DFT results

HSE06 run on HfZrO₄ [Pc], Y_Zr–W_Hf complex, ordered alloy phase (remark: some electrons of W_Hf–Y_Zr(-4) may be the host's own; some electrons of W_Hf–Y_Zr(-5) may be the host's own) finished: (-4/-5) defect level above the top of the valence band = 5.40 eV, (-4/-5) defect level below the bottom of the conduction band = 0.19 eV
r²SCAN+rVV10 with HSE06 band edges run on AgCuCdGeSe₄ [I4̄], Nd_Cd, growth conditions giving the lowest defect formation energy finished: defect formation energy at the valence band maximum (q = +1) = 0.88 eV, defect formation energy at the valence band maximum (q = 0) = 1.69 eV, defect formation energy at the valence band maximum (q = -1) = 3.17 eV
r²SCAN with HSE06 band edges run on RbPt₂S₃ [R3̄m], F_S, growth conditions giving the lowest defect formation energy finished: formation energy with the Fermi level at midgap = 2.35 eV
r²SCAN with HSE06 band edges run on K2LiGaF6 [Fm-3m], Ba on K's site, in the growth that favours it most finished: formation energy with the Fermi level at midgap = -0.97 eV